First-principles data

r2SCAN+rVV10 predicts that B3C3Sc in No. 193 has a volume of 10 Å^3/atom.

r2SCAN+rVV10 predicts that Ac2BaCaTe4 in No. 166 has a volume of 37 Å^3/atom.